DFT results

HgLiKS2 (space group I-4m2, No. 119) by r²SCAN shifted to the HSE06 gap -> refractive index at 589 nm (E ⊥ c) 2.56, index of refraction for c-polarized light (589 nm) 2.60
Ti2ZrHf6 (space group P6/mmm, No. 191) by r²SCAN -> calculated fundamental gap including spin–orbit effects 0.00 eV
C2H4N4S (space group P21/c) by r²SCAN+rVV10 -> hole eff. mass (10° from ab-plane normal) 4.2 m0, b-axis hole effective mass 4.3 m0, hole effective mass at 10° from the a axis 10 m0
Rh6La3Sb2 (space group Im-3m, No. 229) by r²SCAN -> avg. Bader charge (La) 1.28 e, avg. Bader charge (Rh) -0.55 e, avg. Bader charge (Sb) -0.24 e
Tl5PS4Cl2 (space group Amm2, No. 38) by r²SCAN+rVV10 -> electric field gradient Vzz at P -0.39 ×10²¹ V/m², EFG asymmetry parameter η at the P site 0.06, electric field gradient Vzz at Cl -2.89 ×10²¹ V/m², EFG asymmetry parameter η at the Cl site 0.12, Cl quadrupolar coupling constant CQ (absolute value) 5.70 MHz, highest zero-field quadrupole resonance frequency of the Cl nuclei 2.86 MHz
GaNi2Sc2 (space group C2/c, No. 15) by r²SCAN -> modulus of rigidity (G) 42.0 GPa, E-modulus 113 GPa, Poisson's ratio 0.34, density ρ 5.84 g/cm3, bulk modulus (K) 116 GPa, universal elastic anisotropy (AU) 0.37
FeSrSi4O10 (space group P4/ncc, No. 130) by r²SCAN+U -> electric field gradient Vzz at Si -3.01 ×10²¹ V/m², EFG asymmetry parameter η at the Si site 0.28
Al3Co2Y (space group P6/mmm, No. 191) by r²SCAN -> calculated band-gap energy 0.0 eV
C22H8F8 (space group P-1) by HSE -> calculated min. direct gap 3.43 eV, calculated fundamental gap including spin–orbit effects 3.43 eV
2H-CrS2 (space group P63/mmc) by r²SCAN+rVV10 -> S quadrupolar coupling constant CQ (absolute value) 10.4 MHz, highest zero-field quadrupole resonance frequency of the S nuclei 5.19 MHz
BiBaO2Cl (space group Cmcm, No. 63) by r²SCAN -> elastic stiffness C11 92.8 GPa, elastic stiffness C12 22.8 GPa, elastic stiffness C13 25.8 GPa, elastic stiffness C22 48.4 GPa, elastic stiffness C23 22.8 GPa, elastic stiffness C33 127 GPa
GaCu2Sc2 (space group P4/mbm, No. 127) by r²SCAN -> modulus of rigidity (G) 43.6 GPa, E-modulus 114 GPa, Poisson's ratio 0.31, density ρ 5.68 g/cm3, bulk modulus (K) 97.9 GPa, universal elastic anisotropy (AU) 0.86
Hg5I2 (space group C2/m, No. 12) by r²SCAN+rVV10 -> me* along b 0.072 m0, me* at 2° from c 0.089 m0, effective electron mass at 2° to the a* axis 0.23 m0
CoCeKS3 (space group Cmcm, No. 63) by r²SCAN -> shortest Co–S distance 2.27 Å, shortest Ce–S distance 2.79 Å, shortest K–S distance 3.23 Å
PdNiLa2Ge4 (space group Amm2, No. 38) by r²SCAN -> shortest Ni–Ge distance 2.36 Å, shortest Pd–Ge distance 2.47 Å, shortest La–Ge distance 3.19 Å
Pa2AcO6 (space group P-3m1, No. 164) by r²SCAN -> density of states at the Fermi energy including spin-orbit interaction 0.49 per eV per atom